When gaseous AsOI (name: iodooxoarsenic) is calculated with binary-encounter-Bethe (BEB) theory on G0W0 levels//ωB97X-D3(BJ) (remark: not checked against measurements), the electron energy at the peak of the ionization cross section is 64 eV.

We ran DFT-PBEsol on the band of the torsion of OH bonded to Si (the higher in wavenumber of 2 such; one mode per cell) at the reacting site after the step Hf-O-H* + GaMe3 → Hf-O-GaMe2* + CH4 (earlier: HfCl4 binds at O-H and loses Cl as HCl, then H2O replaces the grafted group's Cl with OH, releasing HCl (three times)) on α-cristobalite SiO2(101) with 4.9 single silanols per nm² (1.6 nm² cell) (remark: not checked against measurements; the product may have lower forms; rough, from few k-points) and found that its infrared intensity (per cell, summed over both in-plane directions) is 61 km/mol.

When a complex of a C-on-Si antisite defect and a substitutional F impurity at the C site in 4H-SiC (P63mc, #186) (4H crystal, complex on hexagonal (h) silicon and cubic (k) carbon sites, Q = 0, electron spin 1/2, roughly Cs geometry) is calculated with PBEsol on HSE06 geometries, the net spin on all the C atoms is 0.70 electrons, the net spin on all the F atoms is 0.01 electrons and the net spin on all the Si atoms is 0.28 electrons.

We ran ωB97M-V//ωB97X-D3(BJ) on gaseous V(vinyl)4 (name: tetravinylvanadium) and found that its V 3d share of the extra electron's orbital in the relaxed anion is 87 %, its C 2p share of the extra electron's orbital in the relaxed anion is 12 % and its root-mean-square radius of the extra electron's orbital in the relaxed anion is 1.4 Å.